Computed values

According to PBEsol, CaCuP (P63/mmc) (+1% biaxial strain in the (0001) plane) has a DOS near E$_F$ (about ±0.2 eV) of 0.136 states/eV per atom and a strain energy per atom of 2.331 meV atom⁻¹.

According to PBE, Ge$_3$N$_4$ (I$\bar{4}$3d, #220) has a calculated bandgap energy of 1.6 eV.

At the PET-OMAD-S (machine-learned potential) level, Ga$_3$P$_2$As (P3m1, #156) shows a formation enthalpy of -0.4 eV atom⁻¹.

At the r²SCAN level, cubic diamond (C) (-1.5% uniaxial strain along [110], other dimensions held) shows a wavenumber of the lowest-lying optical phonon at the Brillouin zone centre (negative if imaginary) of 1324 cm-1, a one-third of the trace of the high-frequency dielectric tensor of 5.758 and a n$_∞$ (orientational average) of 2.400. Experiment gives unstrained C (diamond, Fd-3m) an electronic permittivity of 5.5 and a refractive index of 2.42 (at 514.5 nm).